Calculated properties

Task: estimate the PBEsol result for HgZn3S2Te2 in P3m1, no. 156.
Answer: unit cell dimension a 4.094 angstrom, c-axis lattice parameter 13.74 angstrom, ρ 5.964 g/cc, ⟨dNN⟩ 2.458 angstrom, smallest first-neighbour distance of mercury 2.497 angstrom and first-shell Hg bond distance (max.) 2.748 angstrom

Task: estimate the r2SCAN result for BaSrHfTiO6 in Cm, no. 8 (uniaxially strained by -1% along [001]).
Answer: unit cell dimension a 9.887 angstrom, b 5.735 angstrom, c-axis lattice parameter 5.662 angstrom, ρ 6.906 g/cc, ⟨dNN⟩ 2.147 angstrom and smallest first-neighbour distance of barium 2.813 angstrom

Task: estimate the PBE result for Mn4FeNi5 in P4/mmm, no. 123.
Answer: unit cell dimension a 2.797 angstrom, c-axis lattice parameter 15.69 angstrom, ρ 7.700 g/cc and ⟨dNN⟩ 2.521 angstrom

Q: What does PBE+U give for NiZn2V6O18 in P-1, no. 2?
A: The unit cell dimension a is 4.910 angstrom, the b is 7.301 angstrom and the c-axis lattice parameter is 9.032 angstrom.